First-principles data

When interstitial O near the interface of amorphous HfO2 on amorphous Al2O3 (1.8 Å into the amorphous HfO2 from interface 1, bonded to 2 Al + 1 O at charge +2, bonded to 4 Al at charge -2) is calculated with TASK (remark: one site in one model; shallow levels aren't counted; the defect moves or rebonds away from this site; its depth differs with its charge), the stable charge with the Fermi level at the VBM of amorphous HfO2 is 1 e and the stable charge with the Fermi level at the CBM of amorphous HfO2 is -2 e.

When an O vacancy with added N near the interface of amorphous HfO2 on amorphous SiO2 (model 2) (1.0 Å into the amorphous HfO2 from interface 1) is calculated with HSE06 (remark: one site in one model; shallow levels aren't counted; includes a wider rearrangement of the stack; a more oxidized form may be more stable), the stable charge with the Fermi level at the VBM of amorphous HfO2 is 5 e and the stable charge with the Fermi level at the CBM of amorphous HfO2 is -1 e.